formula  symmetry  system  method  remark  result  experiment
Ga2InN4Sc  P3m1  +1% uniaxial strain along [0001]  BLYP  doubtful  ⟨ε_∞⟩ 6.544  -
α-CsCl  Pm-3m  -  PBE  -  ⟨ε_∞⟩ 2.740; long-wavelength refractive index n_∞ averaged over polarisation directions 1.655; signed birefringence (n_ε − n_ω) 0.000  electronic permittivity = 2.63 (290 K), refractive index = 1.64 (at 589.3 nm)
alpha-zirconium nitride iodide  Pmmn  -  PBE+D3(BJ)  doubtful  ⟨ε_∞⟩ 6.699; long-wavelength refractive index n_∞ averaged over polarisation directions 2.588  -
WZ aluminium arsenide  -  +3% biaxial strain in the (0001) plane  PBE  doubtful  ⟨ε_∞⟩ 9.856; long-wavelength refractive index n_∞ averaged over polarisation directions 3.139  unstrained AlAs (F-43m): refractive index = 3.1 (at 676.6 nm); unstrained AlAs (zincblende, F-43m): electronic permittivity = 8.16
zinc-blende copper monoiodide  -  -  PBE  doubtful  ⟨ε_∞⟩ 6.443  electronic permittivity = 5.5 (optical dielectric constant)
wurtzite indium monophosphide  -  -  r2SCAN+D4  doubtful  ⟨ε_∞⟩ 9.274  InP (zincblende, F-43m): electronic permittivity = 9.66 (300 K)
CaTiO3  Amm2  -  PBEsol  -  ⟨ε_∞⟩ 5.587; long-wavelength refractive index n_∞ averaged over polarisation directions 2.364  CaTiO3 (Pnma): electronic permittivity = 6 (from n squared), refractive index = 2.35 (average over directions)
ordered AlP0.75As0.25  I-42m  +1% biaxial strain in the (001) plane  PBEsol  doubtful  ⟨ε_∞⟩ 8.649; long-wavelength refractive index n_∞ averaged over polarisation directions 2.941  -
Ag2Br2INa  P3m1  -  PBEsol  doubtful  ⟨ε_∞⟩ 5.199  -
lithium tetrabromopalladate  P4/mmm  -  PBEsol  doubtful  ⟨ε_∞⟩ 4.130; long-wavelength refractive index n_∞ averaged over polarisation directions 2.032  -
AlCoO3  R-3  at 3 GPa  PBEsol  doubtful  ⟨ε_∞⟩ 7.896; long-wavelength refractive index n_∞ averaged over polarisation directions 2.810  -
C2SiZr  P3m1  +1.6% biaxial strain in the (0001) plane  PBEsol  doubtful  ⟨ε_∞⟩ 15.06; long-wavelength refractive index n_∞ averaged over polarisation directions 3.881  -
ordered SnS1.5Se0.5  P3m1  at 1 GPa  PBE+D3(BJ)  doubtful  ⟨ε_∞⟩ 9.717  -
InN3Sc2  P-3m1  -  r2SCAN+D3(BJ)  -  ⟨ε_∞⟩ 8.377; long-wavelength refractive index n_∞ averaged over polarisation directions 2.894; signed birefringence (n_ε − n_ω) -0.049  -
β-trimagnesium diarsenide  -  -  PBEsol  doubtful  ⟨ε_∞⟩ 11.20; long-wavelength refractive index n_∞ averaged over polarisation directions 3.347  -
zincblende magnesium telluride  -  -  PBEsol  -  ⟨ε_∞⟩ 5.648; long-wavelength refractive index n_∞ averaged over polarisation directions 2.377; signed birefringence (n_ε − n_ω) 0.000  -